First-principles data

crystal; system; theory; remark; defect binding energy (positive if binding is favorable) relative to F_i placed 7.5 Å inside the Ge, with the Fermi energy at the VBM of Ge [eV]; binding energy E_b vs. F_i located 7.5 Å into the Ge (E_F at mid-gap of Ge, positive = bound) [eV]; E_b (relative to F_i at 7.5 Å depth in Ge, E_F = E_C of Ge, positive if bound) [eV]
regular Ge-Ge bond near the GeO2/Ge(001) interface with an F atom added; at a depth of 1.1 Å in the Ge from interface 1; HSE06; "one site in one model; not checked against measurements"; 0.94; 0.55; 0.55